| compound | symmetry | system | functional | remark | result |
|---|---|---|---|---|---|
| Ru4CoAu4 | I4/mmm | -2.4% biaxial strain in the (100) plane | HSE | doubtful | energy relative to the unstrained cell 15.90 meV/atom; mean in-plane stress, positive in tension -6.056 GPa |
| Ba7Ga3O2 | Cmmm | - | SevenNet-l3i5 (machine-learned potential) | - | volume 33.1 Å³ per atom |